First-principles data

- MnLu₂S₄ in Fd3̄m, neutral interstitial C, supercell of 28 atoms: PBE net spin magnetization integrated over the cell 18 Bohr magnetons, largest atomic spin magnetic moment 4.667 Bohr magnetons
- γ-Sn₃N₄, neutral Sn-site vacancy (6-fold site), supercell of 28 atoms: PBEsol net spin magnetization integrated over the cell 4 Bohr magnetons, largest atomic spin magnetic moment 0.421 Bohr magnetons
- In₈O₁₁N in P1, dopants close together: r²SCAN+rVV10 net spin magnetization integrated over the cell 2 Bohr magnetons, largest atomic spin magnetic moment 0.742 Bohr magnetons
- ordered Sn₀.₂₅Ge₀.₇₅ in P3̄m1, In incorporated on the Ge sublattice (site 2 of 3), 1 out of 24: r²SCAN+D3(BJ)-ATM (remark: doubtful) net spin magnetization integrated over the cell 0.132 Bohr magnetons, largest atomic spin magnetic moment 0.009 Bohr magnetons
- gahnite (Al₂ZnO₄), Ga incorporated on the Zn sublattice, 25% Ga substitution: r²SCAN (remark: doubtful) net spin magnetization integrated over the cell 0.375 Bohr magnetons, largest atomic spin magnetic moment 0.126 Bohr magnetons
- ordered WS₀.₅Se₁.₅ in P3m1, neutral W-site vacancy (next to 3 S and 3 Se), supercell of 24 atoms: PBE+D3(BJ) (remark: doubtful) net spin magnetization integrated over the cell 0.376 Bohr magnetons, largest atomic spin magnetic moment 0.060 Bohr magnetons
- ordered InSe₀.₇₅S₀.₂₅ in P3m1, Hg incorporated on the In sublattice (site 3 of 4), 1 out of 16: PBEsol+D3(BJ) (remark: doubtful: a missing or small moment may come from starting with too little spin, or none) net spin magnetization integrated over the cell 0.000 Bohr magnetons, largest atomic spin magnetic moment 0.000 Bohr magnetons
- ordered WSe₁.₅Te₀.₅ in P3̄m1, I incorporated on the Se sublattice (site 1 of 3), 1 out of 18: PBEsol (remark: doubtful: the moment doesn't fit the electron count, so bands are partly filled on this k-mesh) net spin magnetization integrated over the cell 0.546 Bohr magnetons, largest atomic spin magnetic moment 0.108 Bohr magnetons
- ordered Hf₀.₅Zr₀.₅O₂ in I4₁/a, Y incorporated on the Zr sublattice, 1 out of 4: r²SCAN net spin magnetization integrated over the cell 1 Bohr magnetons, largest atomic spin magnetic moment 0.121 Bohr magnetons
- ordered Ge₀.₂₅Si₀.₇₅O₂ in Immm, neutral Si-site vacancy (site 1 of 2), supercell of 48 atoms: r²SCAN net spin magnetization integrated over the cell 3.926 Bohr magnetons, largest atomic spin magnetic moment 0.576 Bohr magnetons
- AlTiO₃ in R3̄, Zr incorporated on the Ti sublattice, 1 out of 8: HSE03 net spin magnetization integrated over the cell 8 Bohr magnetons, largest atomic spin magnetic moment 0.898 Bohr magnetons
- Ga2SiO5 in Pnma, neutral Ga vacancy (6-fold site), 32-atom cell: PBE net spin magnetization integrated over the cell 2.999 Bohr magnetons, largest atomic spin magnetic moment 0.532 Bohr magnetons
- LiOH, neutral Li-site vacancy in a sheet, supercell of 24 atoms: PBE net spin magnetization integrated over the cell 1 Bohr magnetons
- zincblende HfC, neutral Hf-site vacancy, supercell of 32 atoms: r²SCAN (remark: doubtful: the moment doesn't fit the electron count, so bands are partly filled on this k-mesh) net spin magnetization integrated over the cell 2.23 Bohr magnetons, largest atomic spin magnetic moment 0.220 Bohr magnetons
- ordered Mg₀.₈Zn₀.₂O in R3̄m, neutral Mg-site vacancy (site 1 of 2), supercell of 40 atoms: PBEsol net spin magnetization integrated over the cell 2.005 Bohr magnetons, largest atomic spin magnetic moment 0.238 Bohr magnetons
- low cristobalite (SiO₂), Sb incorporated on the Si sublattice, 12.5% Sb substitution: LDA net spin magnetization integrated over the cell 1 Bohr magnetons, largest atomic spin magnetic moment 0.184 Bohr magnetons
- ordered MoS₀.₂₅Te₁.₇₅ in P3m1, Sn incorporated on the Mo sublattice (site 2 of 4), 1 out of 12: rev-vdW-DF2 (remark: doubtful: the moment doesn't fit the electron count, so bands are partly filled on this k-mesh) net spin magnetization integrated over the cell 0.930 Bohr magnetons, largest atomic spin magnetic moment 0.334 Bohr magnetons
- CsCdBr3 in P63/mmc, Sb substituting for Cd, 1 in 6: PBEsol+D3 net spin magnetization integrated over the cell 1 Bohr magnetons, largest atomic spin magnetic moment 0.602 Bohr magnetons
- Li₃AsO₄ in Pmn2₁, N incorporated on the O sublattice (site 3 of 3), 1 out of 16: r²SCAN+rVV10 net spin magnetization integrated over the cell 1 Bohr magnetons, largest atomic spin magnetic moment 0.573 Bohr magnetons
- cubic Na₃SbSe₄, As incorporated on the Se sublattice, 1 out of 16: PBEsol net spin magnetization integrated over the cell 1 Bohr magnetons, largest atomic spin magnetic moment 0.303 Bohr magnetons
- TiMgGeO₅ in Amm2, Cu incorporated on the Mg sublattice (site 2 of 2), 1 out of 6: PBEsol net spin magnetization integrated over the cell 1 Bohr magnetons, largest atomic spin magnetic moment 0.572 Bohr magnetons
- ZnNaAs in P4/nmm, neutral Zn-site vacancy, +2.25% biaxial strain in the (001) plane, 24-atom supercell: PBEsol (remark: doubtful) net spin magnetization integrated over the cell 0.400 Bohr magnetons, largest atomic spin magnetic moment 0.033 Bohr magnetons
- ordered CuIn₀.₅Al₀.₅O₂ in C2/m, Pd incorporated on the Cu sublattice, 25% Pd substitution: PBEsol+U net spin magnetization integrated over the cell 0.999 Bohr magnetons, largest atomic spin magnetic moment 0.403 Bohr magnetons
- GaAl3O6 in R3, Hg substituting for Ga, 1 in 4: PBEsol net spin magnetization integrated over the cell 1 Bohr magnetons, largest atomic spin magnetic moment 0.178 Bohr magnetons
- SnTiSe₄ in P3m1, Cl incorporated on the Se sublattice (site 3 of 4), 1 out of 16: r²SCAN+D3(BJ) (remark: doubtful) net spin magnetization integrated over the cell 0.002 Bohr magnetons, largest atomic spin magnetic moment 0.002 Bohr magnetons
- In2Si2O7 in C2/m, neutral Cu interstitial, 33-atom cell: PBE+D3 (remark: doubtful) net spin magnetization integrated over the cell 0.330 Bohr magnetons, largest atomic spin magnetic moment 0.157 Bohr magnetons
- ordered Ge₁.₅Sn₁.₅N₄ in Pm, Al incorporated on the Ge sublattice (site 1 of 3), 1 out of 6: HSE06 (remark: doubtful) net spin magnetization integrated over the cell 1 Bohr magnetons
- Ga₆PAs₅ in P3m1, neutral As-site vacancy (site 5 of 5), supercell of 36 atoms: PBEsol (remark: doubtful) net spin magnetization integrated over the cell 0.247 Bohr magnetons, largest atomic spin magnetic moment 0.028 Bohr magnetons
- ordered Sc₀.₇₅In₀.₂₅N in P4/mmm, neutral Sc-site vacancy (site 2 of 2), supercell of 32 atoms: vdW-DF (remark: doubtful: the moment doesn't fit the electron count, so bands are partly filled on this k-mesh) net spin magnetization integrated over the cell 1.134 Bohr magnetons, largest atomic spin magnetic moment 0.214 Bohr magnetons
- ordered Mg₀.₂₅Zn₀.₇₅O in P3m1, Fe incorporated on the Zn sublattice (site 2 of 3), 1 out of 12: PBEsol (remark: doubtful: the moment doesn't fit the electron count, so bands are partly filled on this k-mesh) net spin magnetization integrated over the cell 4.389 Bohr magnetons, largest atomic spin magnetic moment 3.647 Bohr magnetons
- ordered Sn₀.₂Si₀.₈C in P3m1, neutral C-site vacancy (site 3 of 5), supercell of 30 atoms: BLYP (remark: doubtful: the moment doesn't fit the electron count, so bands are partly filled on this k-mesh) net spin magnetization integrated over the cell 0.719 Bohr magnetons, largest atomic spin magnetic moment 0.109 Bohr magnetons
- β-Ga₂O₃, Sn incorporated on the Ga sublattice (4-fold site), 12.5% Sn substitution: r²SCAN (remark: doubtful) net spin magnetization integrated over the cell 0.375 Bohr magnetons, largest atomic spin magnetic moment 0.101 Bohr magnetons